DFT results

Crystal & Symmetry & System & Functional & Remark & Result \\
\hline
MnZnTe$_2$ & P-3m1 & - & DFT (LDA) & not the ground state & lowest optical phonon at the zone centre (negative if imaginary) 80.65 cm⁻¹ \\
TaAlO$_4$ & Cmmm & - & DFT-PBEsol & - & lowest optical phonon at the zone centre (negative if imaginary) 108.0 cm⁻¹; mean electronic relative permittivity 4.700; long-wavelength refractive index (mean over directions) 2.168 \\
BiI$_3$ & - & two-dimensional crystal & DFT-PBEsol & - & lowest optical phonon at the zone centre (negative if imaginary) 27.11 cm⁻¹ \\
ordered ZnTe$_{0.75}$S$_{0.25}$ & P-43m & - & DFT-PBEsol & - & lowest optical phonon at the zone centre (negative if imaginary) 60.51 cm⁻¹ \\
Bi$_2$O$_2$Se & I4/mmm & - & PBEsol+D3(BJ) & - & lowest optical phonon at the zone centre (negative if imaginary) 77.47 cm⁻¹ \\
TaV3C4 & P-6m2 & - & MACE-MPA-0 (machine-learned potential) & - & lowest optical phonon at the zone centre (negative if imaginary) 111.4 cm⁻¹ \\
HgAg$_2$SiO$_4$ & Pc & - & SevenNet-l3i5 (machine-learned potential) & - & lowest optical phonon at the zone centre (negative if imaginary) 26.50 cm⁻¹ \\
1T-TiSe2 & P-3m1 & at 4 GPa & PBE+D3(BJ) & - & lowest optical phonon at the zone centre (negative if imaginary) 147.3 cm⁻¹ \\
Ga$_2$YN$_3$ & P-3m1 & same cell size and shape as YSc$_2$N$_3$ & r²SCAN+rVV10 & - & lowest optical phonon at the zone centre (negative if imaginary) -253.3 cm⁻¹ \\
1T-HfSe$_2$ & P-3m1 & - & PET-OMat-S+D3(BJ) (machine-learned potential) & - & lowest optical phonon at the zone centre (negative if imaginary) 88.43 cm⁻¹ \\
ordered Cd$_{0.5}$Zn$_{0.5}$O & P-4m2 & (001) plane strained biaxially by -2.4% & DFT (LDA) & - & lowest optical phonon at the zone centre (negative if imaginary) 85.41 cm⁻¹ \\
MgAl2CGe & P3m1 & - & PET-OMat-S (machine-learned potential) & - & lowest optical phonon at the zone centre (negative if imaginary) 154.6 cm⁻¹ \\
TiSc$_3$N$_4$ & Pm-3m & - & DFT-r2SCAN & - & lowest optical phonon at the zone centre (negative if imaginary) 224.4 cm⁻¹ \\
ZnPt$_6$Si & P4/mmm & - & MACE-MPA-0 (machine-learned potential) & - & lowest optical phonon at the zone centre (negative if imaginary) -68.46 cm⁻¹ \\
ordered Ge$_{0.5}$Sn$_{0.5}$O$_2$ & P-4m2 & - & PET-OMAD-S (machine-learned potential) & - & lowest optical phonon at the zone centre (negative if imaginary) 87.61 cm⁻¹ \\
ilmenite-type ZnSnO3 & R-3 & +1.5% biaxial strain in the (0001) plane, other dimensions held & DFT-PBEsol & - & lowest optical phonon at the zone centre (negative if imaginary) 103.1 cm⁻¹ \\
Tl$_2$AgTiF$_6$ & Fm-3m, cubic & - & SevenNet-l3i5 (machine-learned potential) & - & lowest optical phonon at the zone centre (negative if imaginary) -65.02 cm⁻¹ \\
Re$_2$W$_2$ZrHf & Imm2 & - & SevenNet-0 (machine-learned potential) & - & lowest optical phonon at the zone centre (negative if imaginary) 21.47 cm⁻¹ \\
CuAu-ordered GaInSb2 & P-4m2 & at 1.5 GPa & DFT (LDA) & - & lowest optical phonon at the zone centre (negative if imaginary) 37.01 cm⁻¹ \\
rock-salt VC & - & +1.6% biaxial strain in (001), no Poisson relaxation & PET-MAD-S 1.6 (machine-learned potential) & - & lowest optical phonon at the zone centre (negative if imaginary) 451.6 cm⁻¹ \\
MoP & I41md & on the lattice of TaP & MACE-MPA-0 (machine-learned potential) & - & lowest optical phonon at the zone centre (negative if imaginary) 104.1 cm⁻¹ \\
AlCl3 & - & 2D sheet & DFT-r2SCAN & - & lowest optical phonon at the zone centre (negative if imaginary) 116.1 cm⁻¹ \\
wurtzite GaAs & - & (0001) plane strained biaxially by -2.4% & DFT-PBE & - & lowest optical phonon at the zone centre (negative if imaginary) 55.28 cm⁻¹ \\
TiSiO$_4$ & I-4 & - & rigid-ion Morse (force field) & - & lowest optical phonon at the zone centre (negative if imaginary) 79.07 cm⁻¹ \\